Crystal & Case & Functional & Remark & ¹⁷O NMR quadrupolar coupling parameter C_Q [MHz] \\
\hline
low-density amorphous InGaZnO4 (5.24 g/cm³) & O atom (bonded to 3 In and 1 Ga; 3.30 Å from the defect) at an O vacancy (charge 0; the missing O was bonded to 2 Ga and 1 Zn; nearest metals Zn at 1.5 Å, Ga at 1.5 Å, Ga at 2.6 Å, In at 3.3 Å and In at 3.8 Å) & LAK on r2SCAN geometries & such values missed their lab check; a learned potential made the glass; includes a lasting rearrangement of the glass & 1.11 \\